Simulation summary

## reaction IrI(CO)(g) → Ir(CO)(g) + I(g)
r2SCAN-D4//ωB97X-D3(BJ) results
remark: not checked against measurements; a ground state's spin is unsure
bond cleavage energy at 0 K: 2.45 eV

## dissociation of gaseous Bi(SiH3) into Bi and SiH3
PBE0-D3(BJ)//ωB97X-D3(BJ) results
remark: not checked against measurements
bond cleavage energy at 0 K: 2.04 eV